Calculations on Ag3 As2 K3 (R-3m, No. 166) with TM yield an effective mass of electrons of 0.23 m_0.

Calculations on Sr1 Te3 (P-42<sub>1</sub>m, No. 113) with DFT-HSE06 yield an effective mass of electrons of 0.21 m_0.

With LMBJ, we obtain for Mg6 S5 Se1 Te2 Zn2 (Fmm2, No. 42) an effective mass of electrons of 0.32 m_0.

Calculations on PbZrO3 (R-3) with DFT-r2SCAN yield an effective mass of electrons of 1.00 m_0.

With DFT (LDA), we obtain for a two-dimensional structure of Ge1 Se2 Sn1 (P2<sub>1</sub>/c, No. 14) (2-layer) an effective mass of electrons of 0.25 m_0.

Calculations on YSiTe3 (P-31m) with HISS yield an effective mass of electrons of 0.42 m_0.

Calculations on O10 Se1 Sn2 Te1 (C2, No. 5) with DFT-PBEsol yield an effective mass of electrons of 0.45 m_0.

Calculations on B4CO4 (I-4) with DFT-r2SCAN yield an effective mass of electrons of 0.54 m_0.

With DFT-r2SCAN, we obtain for Ga2 Se1 Si1 (I-42d, No. 122) an effective mass of electrons of 0.19 m_0.

With DFT-PBEsol, we obtain for Cs1 K3 Li2 Sb2 (Pm, No. 6) an effective mass of electrons of 0.17 m_0.

With DFT-PBEsol, we obtain for Ba4 S1 Se3 (R-3m, No. 166) an effective mass of electrons of 0.40 m_0.

Calculations on In1 La2 Sc1 Se6 (Pm, No. 6) with DFT-PBEsol yield an effective mass of electrons of 0.31 m_0.

Calculations on Ir2SbAsS2 (P21) with TASK (remark: doubtful) yield an effective mass of electrons of 0.51 m_0.

With TASK, we obtain for Hf1 O8 Sr6 (Fm-3m, No. 225) an effective mass of electrons of 0.67 m_0.

With HISS, we obtain for a two-dimensional structure of vanadium oxyphosphate (VPO<sub>5</sub>) (P4/nmm, No. 129) (1-layer) an effective mass of electrons of 2.08 m_0.

Calculations on O10 Ta3 V1 (P1, No. 1) with DFT-PBEsol (remark: doubtful) yield an effective mass of electrons of 3.79 m_0.

Calculations on Br1 Cl1 Ti1 (Cm, No. 8) with r²SCAN+D3(BJ) (remark: doubtful) yield an effective mass of electrons of 1.14 m_0.

With HSE06+D3, we obtain for a two-dimensional structure of Bi1 Sb2 Sc1 Se6 (Cm, No. 8) (2-layer) an effective mass of electrons of 0.20 m_0.

With DFT-r2SCAN, we obtain for Br3 I1 K2 (C2/m, No. 12) an effective mass of electrons of 1.01 m_0.

With rVV10, we obtain for I6 Li2 Pd1 (P-31m, No. 162) (remark: doubtful) an effective mass of electrons of 1.42 m_0.

With OFR2, we obtain for Lu4 O14 Ti3 Zr1 (R-3m, No. 166) an effective mass of electrons of 0.88 m_0.

With mTASK, we obtain for Hf2 S5 Se1 Sn1 (Cm, No. 8) an effective mass of electrons of 0.55 m_0.

Calculations on Ag1 Ga1 Hg2 S2 Se2 (Fmm2, No. 42) with DFT-r2SCAN yield an effective mass of electrons of 0.05 m_0.

Calculations on Mo1 Se2 Te2 W1 (Cm, No. 8) with rVV10 yield an effective mass of electrons of 0.61 m_0.

Calculations on SbAs3Se6 (Pmc21) with r²SCAN+D3(BJ) yield an effective mass of electrons of 0.32 m_0.

With HSE06+D3(BJ), we obtain for a two-dimensional structure of Cl1 Sb1 Se1 (P2<sub>1</sub>/m, No. 11) (2-layer) an effective mass of electrons of 0.26 m_0.

With DFT-PBEsol, we obtain for Al1 Ir1 Li1 Ta1 (F-43m, No. 216) an effective mass of electrons of 0.32 m_0.

With SOGGA, we obtain for CdN6 (C2) an effective mass of electrons of 0.79 m_0.

Calculations on B3 N6 Na1 Pb2 Sr2 (Fmmm, No. 69) with DFT-HSE06 yield an effective mass of electrons of 0.45 m_0.

Calculations on Sr4SnPbS6 (C2) with LAK (remark: doubtful) yield an effective mass of electrons of 0.51 m_0.

With r²SCAN+D3(BJ), we obtain for Hf1 S6 Sn1 Zr1 (R3, No. 146) an effective mass of electrons of 0.57 m_0.

Calculations on BST 50/50 (BaSrTi<sub>2</sub>O<sub>6</sub>) (P4mm, No. 99) with vdW-DF-cx yield an effective mass of electrons of 0.58 m_0.